Calculated properties

Formula  Symmetry  Case  Theory  Remark  Defect formation energy [eV]
Li2BaTa2O7  I4/mmm, #139  neutral Li monovacancy, 24-site supercell, all Δμ = 0 relative to the elemental phases  PET-OMat-S (machine-learned potential)  -  4.36
2H graphite (C)  -  neutral H at an interstitial site, 36-site supercell, all Δμ = 0 relative to the elemental phases  DFT (LDA)  doubtful: it includes the strain energy of another functional's geometry  1.18
Hf4Zr4C3N5  P1  neutral Zr vacancy (site 2 of 4), 32-atom cell, from the pure elements  DFT-PBE  doubtful: it includes the strain energy of another functional's geometry  4.35
Be2YNbSi2  P-3m1, #164  neutral Y monovacancy, 24-site supercell, all Δμ = 0 relative to the elemental phases  DFT-r2SCAN  -  5.05
HfSnO4  Cmmm, #65  neutral Sn-on-Hf antisite, 24-site supercell, all Δμ = 0 relative to the elemental phases  DFT-PBE  doubtful  5.85
monazite-type BiAsO4  -  neutral O monovacancy (site 3 of 4), 24-site supercell, all Δμ = 0 relative to the elemental phases  DFT-PBE  doubtful: it includes the strain energy of another functional's geometry  1.47
Y2TaNbO8  C2  neutral Nb interstitial, 24-atom cell, from the pure elements  SCAN  doubtful: it includes the strain energy of another functional's geometry  3.45
TaC  P6_3mc, #186  neutral interstitial C, C-rich case, periodic cell with 32 atoms  PET-MAD-S 1.6 (machine-learned potential)  -  2.10
4H-Ge  P63/mmc  neutral Ge vacancy (site 1 of 2), under -3% of biaxial strain in the (0001) plane, 32-atom cell, from the pure elements  Tersoff (force field)  -  3.64
Rb3K3Au2O2  P-4m2  neutral K vacancy (site 1 of 2), 30-atom cell, from the pure elements  DFT-PBE  -  1.39
SbInSeTe2  -  neutral Te monovacancy (next to 3 Sb) in a sheet, 35-site supercell, all Δμ = 0 relative to the elemental phases  DFT-PBEsol  -  1.34
Pt4Bi7Sb  R3, #146  neutral Sb-on-Pt antisite (next to 6 Bi), 24-site supercell, all Δμ = 0 relative to the elemental phases  DFT-PBEsol  -  1.84
Al4PAs2Sb  P-42m, #111  neutral As monovacancy, 64-site supercell, all Δμ = 0 relative to the elemental phases  DFT-PBE  -  3.26
ordered Hf0.5Zr0.5N  P4/mmm, #123  neutral Zr-on-Hf antisite, 32-site supercell, all Δμ = 0 relative to the elemental phases  PET-MAD-S 1.6 (machine-learned potential)  -  -0.20
Al2NP  Cm, #8  neutral P monovacancy, biaxially strained by -2.25% in the (10-10) plane (ordered-cell indices), supercell of 32 atoms, chemical potentials of the pure elements  DFT-PBE  -  1.18
SnSb2Te4  R-3m, #166  neutral Sb monovacancy, 28-site supercell, all Δμ = 0 relative to the elemental phases  rev-vdW-DF2  -  1.31
TaNbO5  Pm, #6  neutral Nb monovacancy, 28-site supercell, all Δμ = 0 relative to the elemental phases  LAK  doubtful: it includes the strain energy of another functional's geometry  16.03
ordered Hf0.6Zr0.4S2  P-3m1, #164  neutral Hf monovacancy (site 2 of 2), 45-site supercell, all Δμ = 0 relative to the elemental phases  vdW-DF2  doubtful: it includes the strain energy of another functional's geometry  7.31
Nb6AlSb  Pm-3, #200  neutral Nb-on-Sb antisite, 32-site supercell, all Δμ = 0 relative to the elemental phases  PET-OMAD-S (machine-learned potential)  -  1.44
ordered WSe1.75Te0.25  P3m1, #156  neutral W monovacancy (site 3 of 4), 36-site supercell, all Δμ = 0 relative to the elemental phases  r2SCAN+rVV10  -  5.06
YLaSb2Te2  P4mm  neutral Te interstitial, 24-atom cell, from the pure elements  DFT-PBEsol  doubtful  3.40
NbWTe4  P-6m2  neutral Nb-on-Te antisite (next to 3 Nb), 24-atom cell, from the pure elements  MACE-MPA-0 (machine-learned potential)  doubtful: it includes the strain energy of another functional's geometry  3.46
InGaAs2  P3m1  neutral In vacancy (site 1 of 3), 48-atom cell, from the pure elements  DFT-r2SCAN  doubtful  3.17
anti-La2O3-type Mg3Sb2  -  neutral Sb monovacancy, Sb-rich case, periodic cell with 30 atoms  DFT-PBEsol  doubtful: it includes the strain energy of another functional's geometry  2.57
Pb2ZrTiO6  Pmm2  neutral Pb vacancy, 30-atom cell, from the pure elements  DFT-PBEsol  -  3.83
LaPt2Si2  I4/mmm  neutral C interstitial, 25-atom cell, from the pure elements  DFT-r2SCAN  doubtful: it includes the strain energy of another functional's geometry  0.30
A7 Sb  -  neutral H at an interstitial site, 32-site supercell, all Δμ = 0 relative to the elemental phases  DFT-PBEsol  -  1.02
Ge3Si3N8  P31c  neutral Ge interstitial, 28-atom cell, from the pure elements  DFT-PBEsol  -  4.02
kochkarite (PbBi4Te7)  -  neutral Te monovacancy (site 3 of 4), 36-site supercell, all Δμ = 0 relative to the elemental phases  DFT (LDA)  doubtful: it includes the strain energy of another functional's geometry  1.92
WMoSe2Te2  P3m1, #156  neutral W-on-Mo antisite, 24-site supercell, all Δμ = 0 relative to the elemental phases  DFT (LDA)  doubtful: it includes the strain energy of another functional's geometry  0.47
ordered Ge0.5Si0.5O2  Pc, #7  neutral Si monovacancy, 24-site supercell, all Δμ = 0 relative to the elemental phases  PBE+D3(BJ)  doubtful: it includes the strain energy of another functional's geometry  14.00
PbGe  F-43m  neutral Ge vacancy, 32-atom cell, Pb-rich  PET-MAD-S 1.6 (machine-learned potential)  -  1.01